Simulation summary

Rh2Sn (No. 62) was studied in DFT-r2SCAN, where its formation energy from the elements equals -0.37 eV atom⁻¹.
CsLi2(OH)3 (No. 11) was studied in DFT-r2SCAN, where its formation energy from the elements equals -1.58 eV atom⁻¹.
BaSrMo2O6 (Fm-3m) was studied in DFT-r2SCAN, where its modulus of rigidity (G) equals 93 GPa and its modulus of elasticity in tension equals 239 GPa.
Dy3CrS6 (Pnnm) was studied in DFT-r2SCAN, where its atomic volume equals 19.9 A^3/atom.
Na2MgCl4 (Pbam) was studied in r²SCAN+rVV10, where its atomic volume equals 21.6 A^3/atom.
Fe10O11 (No. 2) was studied in r²SCAN+U, where its net magnetic moment per magnetic atom with unconstrained spin directions equals 0.00 μB.
The (101) face of Li2AgAsS4 (No. 121) was studied in DFT-r2SCAN (remark: may be polar), where its surface energy equals 0.55 J/m2.
Within DFT-r2SCAN, CaNi4As2 (No. 136) is found to have an atomic volume of 13.9 A^3/atom.
Within DFT-r2SCAN, Li3FeSi2O7 (P63) is found to have a mass density of 3.01 g/cc, a signed distance to the hull of all other phases (positive above) of 53 meV atom⁻¹ and a cohesive energy of 5.49 eV atom⁻¹.
LiV3O3F7 (No. 1) was studied in r²SCAN+U, where its mass density equals 3.39 g/cc.
Within DFT-HSE06, Cu3Ga3Te4Se2 (No. 5) is found to have a theoretical energy gap of 1.31 eV.
Mn3Se2S4 (No. 61) was studied in DFT-HSE06, where its theoretical energy gap equals 1.81 eV.